crystal  symmetry  method  result
V<sub>6</sub>CrOsRu<sub>4</sub>  Immm, No. 71  r²SCAN  density 10.02 g cm⁻³; average nearest-neighbor distance ⟨d<sub>NN</sub>⟩ 2.533 angstrom; a 4.192 angstrom; unit cell dimension b 5.955 angstrom; lattice parameter c 12.65 angstrom; mean bond length at the Ru site for 8-fold coordination 2.592 angstrom
Zr<sub>3</sub>MoN<sub>6</sub>  Cmc2<sub>1</sub>, No. 36  HSE06  density 6.125 g cm⁻³; average nearest-neighbor distance ⟨d<sub>NN</sub>⟩ 1.969 angstrom; a 8.545 angstrom; unit cell dimension b 10.88 angstrom; lattice parameter c 5.289 angstrom; mean bond length at the Mo site for 4-fold coordination 1.840 angstrom